First-principles data

With optB88-vdW//rev-vdW-DF2, we obtain for the reaction H2O* + O* → 2 OH* on Ru(0001) precovered with 11.8 O per nm² (1.02 nm² cell) (remark: the same calculation in rev-vdW-DF2 missed its lab check on clean surfaces' barriers; the layer rearranges into a higher form than its reference, and a lower one may exist) an activation barrier from the separately adsorbed reactants of 0.96 eV.